Simulation summary

NbScSi2 in Pmc21, orthorhombic; r²SCAN; mean density of states in a window of roughly ±0.4 eV centred on EF: 0.302 states/eV per atom
NbP in I41md, tetragonal, (110) face, 3.5 Å film; HSEsol (remark: doubtful); work function: 4.28 eV
SnBiSbTe4 in R3m, sheet, 1 layer; PET-OMat-S (machine-learned potential) (remark: doubtful: it includes the strain energy of another functional's geometry); E_f: -0.21 eV per atom
Na2CdSnTe4 in I-42m; HSE06@PBE; calculated Eg: 0.85 eV